Simulation summary

DFT-PBEsol predicts that the band of the rock of CH3 bonded to Si (mixed with the antisymmetric Si-C stretch of CH3 bonded to Si; the 2nd highest in wavenumber of 3 such; 2 modes per cell) at the reacting site after the step O-H* + SiMe3(NMe2) → O-SiMe3* + HNMe2 on Si(100)-2×1 saturated with one OH and one H per dimer (OH groups aligned on one side of the row) (cell area 1.2 nm²) (remark: the product may have lower forms) has a harmonic freq. (intensity-weighted avg.) of 736 cm-1.
RPBE at r2SCAN's lattice gives the point defect Nᵢ in 3C-carborundum (3C polytype, charge +2, C2v symmetry, local vibrational mode: the only one, mainly a stretch of C-N) a harmonic vibrational frequency of 1495 cm-1.
r2SCAN+rVV10 gives the band of the Mo-O stretch of O bonded to Mo (one mode per cell) at the reacting site after the step O-H* + MoO2Cl2 → O-MoO2Cl* + HCl on hydroxylated w-ZnO(0001) with a bridging OH density of 5.6 nm⁻² (cell area 1.1 nm²) (remark: such values missed their lab check in r2SCAN+rVV10; the slab has an unscreened polarization field; the product may have lower forms) a harmonic frequency of 1004 cm-1 and an ω_harm (D in place of H) of 1003 cm-1.
RPBE at r2SCAN's lattice predicts that Al on Si's site next to C on Si's site in alpha-quartz SiO2 (P3221) (charge -1, C1 symmetry, local vibrational mode: the 2nd highest of 5, in a phonon gap) (remark: its lab check passed, but had no case like this) has a harmonic vibrational frequency of 933 cm-1.
DFT-r2SCAN gives the point defect Hᵢ in gallium mononitride (charge -1, C3v symmetry, local vibrational mode: the highest of 2, 2-fold degenerate) a harmonic vibrational frequency of 1462 cm-1, a wavenumber ν̃ in the harmonic approximation from the smaller displacement set of the XC functional comparison of 1469 cm-1 and a harmonic LVM frequency ω after D-for-H substitution at the defect of 1059 cm-1.
PBEsol at r2SCAN's lattice gives the point defect Be_Hf in monoclinic hafnium(IV) oxide (charge -2, C1 symmetry, local vibrational mode: the highest of 2) (remark: its lab check passed, but had no case like this) a harmonic vibrational frequency of 988 cm-1.
DFT-PBEsol predicts that the band of the twist of NH2 bonded to Hf and Si (mixed with the wag of NH2 bonded to Hf and Si; the higher in wavenumber of 2 such; one mode per cell) at the reacting site after the step N-HfCl3* + NH3 → N-HfCl2(NH2)* + HCl (earlier: HfCl4 binds at N-H and loses Cl as HCl) on β-Si₃N₄(0001) covered with NH₂ (6.0 nm⁻²) and NH (6.0 nm⁻²) (cell area 1.5 nm²) (remark: such values missed their lab check in r2SCAN+rVV10; the product may have lower forms) has a harmonic frequency of 1080 cm-1.
ωB97X-D3(BJ) predicts that gaseous SBr2⁻ (doublet, anion of: sulfur dibromide) has a harmonic frequency 1 of 3 (lowest to highest) of 88 cm-1, a harmonic frequency 2 of 3 (lowest to highest) of 133 cm-1 and a harmonic frequency 3 of 3 (lowest to highest) of 227 cm-1.